OH-terminated amorphous SiO2 (4.1 OH nm⁻²), band of the bend of OH bonded to Si (the higher in wavenumber of 2 such; one mode per cell) at the reacting site before the step O-SiHCl2* + H2O → O-SiHCl(OH)* + HCl (earlier: SiHCl3 binds at O-H and loses Cl as HCl), 1.5 nm² cell by rev-vdW-DF2 (remark: such values missed their lab check in r2SCAN+rVV10; one small patch, and a learned potential made the glass) -> harmonic vibrational frequency 1141 cm^-1
H/Si(001)-(2×1), band of the twist of SiH2 bonded to two Si (2 modes per cell) at the reacting site before the step H* + H* → H2(g) (with one atom from each of two neighbouring top atoms that aren't dimerised (SiH-H and SiH-H); each site atom also has an outer H), 2.4 nm² cell by PBEsol -> harmonic freq. (intensity-weighted avg.) 577 cm^-1
β-Si3N4(0001) with 6.0 NH2 and 6.0 NH per nm², band of the rock of NH2 bonded to Si (mixed with the Si-N stretch of NH2 bonded to Si; motion of the slab's own bonds; the higher in wavenumber of 2 such; 6 modes per cell) at the reacting site after the step N-MoF5* + NH3 → N-MoF4(NH2)* + HF (earlier: MoF6 binds at N-H and loses F as HF; one surface proton had also moved), 1.5 nm² cell by rev-vdW-DF2 (remark: such values missed their lab check in r2SCAN+rVV10; the product may have lower forms; less sure, as it couples to atoms that were held) -> harmonic freq. (intensity-weighted avg.) 856 cm^-1
3C-silicon carbide, antisite C on the Si sublattice (C(Si)), 3C polytype, charge 0, Td symmetry, local vibrational mode: the highest of 2, mostly of atoms other than the defect's C, in a phonon gap by r²SCAN (remark: its lab check passed, but had no case like this) -> harmonic frequency 709 cm^-1
hydroxylated m-HfO2(-111) with 2.3 terminal and 2.3 bridging OH groups per nm², band of the O-C stretch of C bonded to Mo and O (the lower in wavenumber of 2 such; one mode per cell) at the reacting site after the step Mo(CO)6 → Mo(CO)5* + CO, 1.3 nm² cell by rev-vdW-DF2 (remark: such values missed their lab check in r2SCAN+rVV10; the product may have lower forms) -> harmonic vibrational frequency 1839 cm^-1